Calculated properties

crystal; symmetry; system; theory; remark; result
otherwise uncovered (001) face of silicon in its 2×1 reconstruction; -; band of the Ge-Cl stretch of Cl bonded to Ge (one mode per cell) at the reacting site before the step Cl* + H* → HCl(g) (at the two atoms of one dimer (Ge-Cl and Ge-H)), 2.4 nm² cell; r2SCAN+rVV10; -; harmonic frequency 383 cm^-1
quartz (SiO₂); P3₂21; (C_Si + S_O) complex, charge +1, C1 symmetry, local vibrational mode: the 2nd highest of 2; RPBE at r2SCAN's lattice; its lab check passed, but had no case like this; harmonic vibrational frequency 1410 cm^-1